{"formula": "OH-terminated amorphous Al2O3 (7.2 OH nm⁻²)", "case": "reaction O-H* + Ru(cymene)(chd) → O-Ru(cymene)(chd·H)* (Ru(cymene)(chd) = (1,3-cyclohexadiene)(p-cymene)ruthenium), 1.11 nm² cell", "xc": "rev-vdW-DF2//r2SCAN+rVV10", "remark": "not checked against measurements; one patch of a glass that a learned potential made; the slab has a lower form", "ΔEr for forming the adsorbed products from the non-interacting reactants [eV]": -0.38}